Calculated properties

Formula, Space group, System, Method, Remark, Result
CoNiGe2Si2, R3m, +1% biaxial strain parallel to (0001), DFT-r2SCAN, -, volume per atom 13.9 Å³/atom
La3RhTe2, I4/mmm, -, DFT-PBEsol, without LO-TO splitting, highest Γ-point phonon frequency 150 1/cm
C6H10N4O, P-1, at a pressure of 1 GPa, PBE0, -, computed minimum vertical band gap 5.855 eV
AuCuF6, R-3, -, DFT-r2SCAN, -, lattice parameter a 5.268 Å; mass per unit volume 5.637 g/cm³; average nearest-neighbour interatomic distance 1.954 Å